DFT results

## SiO₂ (C2/m, no. 12), oxygen-site hydrogen (H_O) (site 4 of 8), site fraction 1/24
optB88-vdW results
remark: doubtful: it includes the strain energy of another functional's geometry
substitutional energy: 6.36 eV

## SnZrS₃Se (C2/m, no. 12), tin-site lead (Pb_Sn) (next to 4 S and 2 Se), site fraction 1/4
mBEEF results
remark: doubtful: it includes the strain energy of another functional's geometry
substitutional energy: 1.08 eV

## Mo₃TaS₄Se₄ (P1, no. 1), selenium-site phosphorus (P_Se) (site 3 of 4), site fraction 1/8
rVV10 results
substitutional energy: 1.14 eV

## La₅GaTe₈ (lanthanum gallium telluride) (I4̄, no. 82), lanthanum-site yttrium (Y_La) (site 2 of 2), site fraction 1/10
GGA-PBEsol results
substitutional energy: 0.57 eV

## ScRuPtSn (I-4m2), Sb substituting for Sn, 1 in 8
GGA-PBEsol results
substitutional energy: 0.30 eV

## ScZrRuIn (P4mm), Nb substituting for Sc, 1 in 8
r2SCAN+D3(BJ)-ATM results
substitutional energy: 1.74 eV

## GaAlP2 (C2/m), Ge substituting for P (next to 2 Al, 1 Ga and 1 P), 1 in 16
GGA-PBEsol results
substitutional energy: 1.45 eV

## HfZr3C2N2 (Pmm2), Mo substituting for Zr (site 3 of 3), 1 in 12
vdW-DF-cx results
remark: doubtful: it includes the strain energy of another functional's geometry
substitutional energy: 2.47 eV